Within optPBE-vdW, the neutral F self-interstitial in LiVF4 [#65] (24 atoms/cell) is found to have a density of electronic states g(E) within roughly 0.4 eV on either side of the Fermi level of 0.328 states/eV per atom, a spin polarization near the Fermi level of 99.98 %, a M_tot per cell of 7 μ_B and a largest on-site spin moment of 1.686 μ_B.
the (100) ordered Ga0.5Al0.5As surface [#44] (film thickness 9.3 Å) was studied in HSE06 hybrid DFT, where its computed energy band gap equals 0.3 eV.
Within HSE06 hybrid DFT, the (110) Y3Au4Ga2 surface [#12] (film thickness 8.2 Å) is found to have a computed energy band gap of 0.0 eV.
the (10-10) Ca2Cu3Zn surface [#194] (film thickness 13.8 Å) was studied in WC, where its density of electronic states g(E) within roughly 0.2 eV on either side of the Fermi level equals 0.532 states/eV per atom.
Within DFT-LDA, KAgF3 [Pnma] is found to have a density of electronic states g(E) within roughly 0.4 eV on either side of the Fermi level of 0.281 states/eV per atom.
the (010) Nb2TiC3 surface [#12] (film thickness 14.0 Å) was studied in HSE06 hybrid DFT, where its electron work function equals 3.7 eV.
Within r2SCAN meta-GGA, the (110) Co2Pt surface [#139] (film thickness 9.3 Å) is found to have a density of electronic states g(E) within roughly 0.2 eV on either side of the Fermi level of 0.816 states/eV per atom, a spin polarization near the Fermi level of -54.98 % and a largest on-site spin moment of 2.157 μ_B.
Within HSE06 hybrid DFT, the (100) LaIr2B2C surface [#139] (film thickness 7.7 Å) is found to have a density of electronic states g(E) within roughly 0.2 eV on either side of the Fermi level of 0.254 states/eV per atom.
The (110) surface of InGaSb2 [I-42d] (6.7 Å film) was studied in HSE06 hybrid DFT, where its E_vac − E_CBM equals 4.3 eV.
Within DFT (PBEsol), the (100) Hf3Si2 surface [#127] (film thickness 14.0 Å) is found to have a γ_surf of 2.6 J/m2.
Ba2ThCu2S5 [#12] was studied in r²SCAN+SOC (remark: doubtful: it includes the strain energy of another functional's geometry), where its enthalpy of formation equals -1.8 eV atom⁻¹.
Within DFT-LDA, a neutral vacant Hf site in Hf2Zr5C7 [#166] (42-atom supercell, elemental reference states) (remark: doubtful: it includes the strain energy of another functional's geometry) is found to have a defect formation energy of 10.1 eV.